DFT results

[r2SCAN+rVV10] β-Si3N4(0001) with 6.0 NH2 and 6.0 NH per nm², reaction N-H* + AlMe2Cl → N-AlMe2* + HCl (first ligand exchange), 1.50 nm² cell (remark: not checked against measurements): adsorption energy E_ads of the reactant (negative = exothermic) = -1.80 eV, ΔE from infinitely separated reactants to infinitely separated products = 0.24 eV, final-state energy with the by-product desorbed, referenced to the isolated reactants (best site found) = 0.14 eV, reaction energy ΔE from non-interacting reactants to adsorbed products, desorption not included = -0.05 eV, desorption energy E_des of the gaseous product = 0.29 eV
[r2SCAN+rVV10] α-cristobalite SiO2(101) with 4.9 single silanols per nm², reaction O-H* + SbCl3 → O-SbCl2* + HCl (first ligand exchange), 1.63 nm² cell (remark: not checked against measurements): E_ads before reaction (negative = bound) = -0.67 eV, reaction energy after desorption of the gaseous product, relative to the separated reactants = 0.21 eV, best-site reaction energy including product desorption, from separated reactants to separated products (best of the sites found) = -0.03 eV, product-complex energy relative to the separated reactants (products adsorbed, not yet desorbed) = -0.18 eV, E_des of the gaseous product = 0.39 eV
[rev-vdW-DF2//r2SCAN+rVV10] Ge(100)-(2×1):Cl with one Cl on each dimer atom, etch step (*Ge)2(*GeCl)GeCl + Br(g) → (*Ge)2GeBrCl + *GeCl• (Br• breaking the Ge-Ge dimer bond), 1.28 nm² surface cell (remark: not checked against measurements; without the halogen atom's spin-orbit coupling): E_ads before reaction (negative = bound) = -0.43 eV, reaction energy from the separated reactants to the product = -1.33 eV